aqueous [Hf(C6H8N3O2)(OH)3(H2O)], capped octahedral, singlet, ligand bound by 1 amine N, 1 carboxyl O and 1 ring N, protonated at ring N; ligand, in any protonation state: L-histidinate by B3LYP-D4/C-PCM with 12 explicit outer waters => average distance from hafnium to the coordinated carboxyl oxygen 2.225 Å, average Hf–N(ring) bond length 2.371 Å, mean length of the Hf–N bonds to the ligand's amine donors 2.371 Å, average Hf–O(hydroxide) bond length 2.065 Å, mean Hf–O(aqua) distance 2.338 Å, count of donated hydrogen bonds to outer-sphere water 4
[Hf(C4H2O4)(OH)2(H2O)5] in aqueous solution, dodecahedral, singlet, ligand bound by 1 carboxyl O; ligand, in any protonation state: maleate by B3LYP-D4/C-PCM with 12 explicit outer waters => average distance from hafnium to the coordinated carboxyl oxygen 2.159 Å, average Hf–O(hydroxide) bond length 2.084 Å, mean Hf–O(aqua) distance 2.320 Å, count of donated hydrogen bonds to outer-sphere water 7, number of hydrogen bonds donated to the solute by outer-shell water molecules 9